With revTPSS, we obtain for Al₂Mo₃Si₄ (C2) a density of states within about 0.2 eV of the Fermi level of 0.493 states/eV per atom.
Calculations on Sn₂Y₄N (I4/mmm) (constrained to the Y₄Ge₂N lattice) with hybrid DFT (HSE06) yield a density of states within about 0.2 eV of the Fermi level of 0.621 states/eV per atom.
Calculations on BaMnO2 (Cmcm) (on the lattice of BaCuO2) with DFT-PBEsol yield a density of states within about 0.2 eV of the Fermi level of 0.283 states/eV per atom, a spin polarisation near the Fermi level of -36.79 % and a largest spin moment on one atom of 3.027 μB.
With rSCAN, we obtain for Ti2C (P-31m) a density of states within about 0.2 eV of the Fermi level of 0.985 states/eV per atom.
Calculations on Pd₂YCa (P4/mmm) with DFT (r2SCAN) yield a density of states within about 0.2 eV of the Fermi level of 0.472 states/eV per atom and a mean Fermi velocity of 6.189 10⁵ m/s.
With DFT-PBEsol, we obtain for PtCuAg2 (P4mm) a density of states within about 0.2 eV of the Fermi level of 0.362 states/eV per atom, a mean Fermi velocity of 8.169 10⁵ m/s, a shear modulus (Hill average) of 49.79 GPa, a Young's modulus (Hill average) of 135.4 GPa, an elastic constant C11 of 241.4 GPa and an elastic constant C12 of 103.0 GPa.
With MS-PBEl, we obtain for GaRh₂BaAs (I4mm) ((100) in-plane biaxial strain of +0.5%) a density of states within about 0.2 eV of the Fermi level of 0.258 states/eV per atom.
With HSEsol, we obtain for In₂S (C2/m) a density of states within about 0.2 eV of the Fermi level of 0.176 states/eV per atom.
With DFT-PBEsol, we obtain for Al₆TiLu (P-6m2) a density of states within about 0.2 eV of the Fermi level of 0.507 states/eV per atom, a shear modulus (Hill average) of 58.78 GPa, a Young's modulus (Hill average) of 146.2 GPa, an elastic constant C11 of 168.2 GPa, an elastic constant C12 of 51.53 GPa and an elastic constant C13 of 65.29 GPa.
With DFT-PBEsol, we obtain for ScCuAl2 (P4/mmm) a density of states within about 0.2 eV of the Fermi level of 0.517 states/eV per atom, a mean Fermi velocity of 5.541 10⁵ m/s, a shear modulus (Hill average) of 65.30 GPa, a Young's modulus (Hill average) of 160.4 GPa, an elastic constant C11 of 165.4 GPa and an elastic constant C12 of 68.28 GPa.
Calculations on NiRhAl₄ (I422) with DFT (r2SCAN) yield a density of states within about 0.2 eV of the Fermi level of 0.392 states/eV per atom, a Drude plasma energy (mean over directions) of 6.786 eV, a Drude plasma energy (in the basal plane) of 7.552 eV, a Drude plasma energy (along c) of 4.909 eV, a resistivity times mean free path, ρλ (mean over directions) of 9.113 10⁻¹⁶ Ω m² and a resistivity times mean free path, ρλ (in the basal plane) of 7.465 10⁻¹⁶ Ω m².
Calculations on PdMoTiZr (F-43m) (constrained to the ZrTiMoCu lattice) with DFT-PBEsol yield a density of states within about 0.2 eV of the Fermi level of 0.491 states/eV per atom, a mean Fermi velocity of 3.859 10⁵ m/s, a Drude plasma energy (mean over directions) of 3.828 eV and a resistivity times mean free path, ρλ (mean over directions) of 15.16 10⁻¹⁶ Ω m².
Calculations on Zn₂CaSi (R-3m) with hybrid DFT (HSE06) yield a density of states within about 0.2 eV of the Fermi level of 0.358 states/eV per atom and a mean Fermi velocity of 7.429 10⁵ m/s.
With AM05, we obtain for Ca2AuCu (Fm-3m) a density of states within about 0.2 eV of the Fermi level of 0.721 states/eV per atom, a mean Fermi velocity of 6.108 10⁵ m/s, a shear modulus (Hill average) of 21.85 GPa, a Young's modulus (Hill average) of 56.81 GPa, an elastic constant C11 of 69.92 GPa and an elastic constant C12 of 36.08 GPa.
Calculations on HfC₂ (P6/mmm) with DFT (r2SCAN) yield a density of states within about 0.2 eV of the Fermi level of 0.261 states/eV per atom and a mean Fermi velocity of 9.361 10⁵ m/s.
With DFT (LDA), we obtain for CdAgCa₂ (P4/mmm) (constrained to the Ca₂AgIn lattice) a density of states within about 0.2 eV of the Fermi level of 0.747 states/eV per atom and a mean Fermi velocity of 5.296 10⁵ m/s.
Calculations on InSc₂Te (R3m) (constrained to the Sc₂InSe lattice) with DFT (r2SCAN) yield a density of states within about 0.2 eV of the Fermi level of 0.666 states/eV per atom, a Drude plasma energy (mean over directions) of 2.885 eV, a Drude plasma energy (in the basal plane) of 2.978 eV, a Drude plasma energy (along c) of 2.689 eV, a resistivity times mean free path, ρλ (mean over directions) of 21.26 10⁻¹⁶ Ω m² and a resistivity times mean free path, ρλ (in the basal plane) of 18.63 10⁻¹⁶ Ω m².
With DFT-PBEsol, we obtain for Cd₃Pt (Pmmm) a density of states within about 0.2 eV of the Fermi level of 0.303 states/eV per atom, a mean Fermi velocity of 10.16 10⁵ m/s, a Drude plasma energy (mean over directions) of 7.482 eV and a resistivity times mean free path, ρλ (mean over directions) of 10.39 10⁻¹⁶ Ω m².
Calculations on Pb₃GeO (Imma) with HSEsol+SOC (remark: doubtful) yield a density of states within about 0.2 eV of the Fermi level of 0.186 states/eV per atom.
With OFR2, we obtain for Rh₂LuCa (P4/mmm) (remark: doubtful) a density of states within about 0.2 eV of the Fermi level of 0.389 states/eV per atom and a mean Fermi velocity of 6.463 10⁵ m/s.
With DFT-PBEsol, we obtain for As₂O₂Se (I4/mmm) a density of states within about 0.2 eV of the Fermi level of 0.066 states/eV per atom.
Calculations on NbAl (P63/mmc) with DFT (r2SCAN) yield a density of states within about 0.2 eV of the Fermi level of 0.551 states/eV per atom, a mean Fermi velocity of 5.448 10⁵ m/s, a Drude plasma energy (mean over directions) of 5.336 eV, a Drude plasma energy (in the basal plane) of 5.918 eV, a Drude plasma energy (along c) of 3.919 eV and a resistivity times mean free path, ρλ (mean over directions) of 10.75 10⁻¹⁶ Ω m².
With hybrid DFT (HSE06), we obtain for SrCr2C2 (I4/mmm) a density of states within about 0.2 eV of the Fermi level of 0.229 states/eV per atom, a spin polarisation near the Fermi level of 1.35 % and a largest spin moment on one atom of 2.275 μB.
With DFT-PBEsol, we obtain for IrRuSc₂ (P4/mmm) (remark: doubtful) a density of states within about 0.2 eV of the Fermi level of 0.463 states/eV per atom and a mean Fermi velocity of 6.120 10⁵ m/s.
Calculations on Sc₃SiTe₂ (Immm) with WC yield a density of states within about 0.2 eV of the Fermi level of 0.419 states/eV per atom.
With r2SCAN+rVV10, we obtain for Ba4Cu2Sb3P (Cm) a density of states within about 0.2 eV of the Fermi level of 0.513 states/eV per atom.
Calculations on Al₂In₃N₄As (R3m) ((10-10) in-plane biaxial strain of -3%) with WC yield a density of states within about 0.2 eV of the Fermi level of 0.056 states/eV per atom.
Calculations on ZnAu₂Ni (P4/mmm) with hybrid DFT (HSE06) yield a density of states within about 0.2 eV of the Fermi level of 0.173 states/eV per atom, a mean Fermi velocity of 8.114 10⁵ m/s, a shear modulus (Hill average) of 50.15 GPa, a Young's modulus (Hill average) of 135.4 GPa, an elastic constant C11 of 206.6 GPa and an elastic constant C12 of 121.8 GPa.
With DFT (r2SCAN), we obtain for CuAgZnIn (F-43m) a density of states within about 0.2 eV of the Fermi level of 0.175 states/eV per atom.
Calculations on AlIr₂Sr₂Si (P4mm) (biaxially strained by -4.5% in the (001) plane, cell otherwise fixed) with DFT-PBEsol yield a density of states within about 0.2 eV of the Fermi level of 0.602 states/eV per atom, an energy relative to the unstrained cell of 65.98 meV/atom and a mean in-plane stress, positive in tension of -10.96 GPa.
With DFT-PBEsol, we obtain for VMoPd (P4/nmm) a density of states within about 0.2 eV of the Fermi level of 0.907 states/eV per atom, a shear modulus (Hill average) of 79.71 GPa, a Young's modulus (Hill average) of 214.6 GPa, an elastic constant C11 of 328.7 GPa, an elastic constant C12 of 209.4 GPa and an elastic constant C13 of 175.3 GPa.
Calculations on HfCuSi2 (P4/nmm) (+2.4% biaxial strain in the (001) plane) with WC yield a density of states within about 0.2 eV of the Fermi level of 0.420 states/eV per atom.